Calculated properties

one-shot HSE06 on r2SCAN+rVV10 orbitals and geometries predicts that an isolated slab with 6 metal-atom layers built from bulk antipolar Pbca Hf0.5Zr0.5O2 in the (001) orientation (Miller indices referred to a 10.0 × 5.2 × 5.1 Å cell, alternating Hf and Zr planes, under +3% biaxial strain, clean surfaces) (remark: not checked against measurements; it may have no barrier to the lower form; only metastable) has a surface energy (mean of both faces, relative to the equally strained crystal) of 1.43 J/m^2 and an energy relative to the unstrained bulk monoclinic (P21/c) phase of 563.7 meV per cation.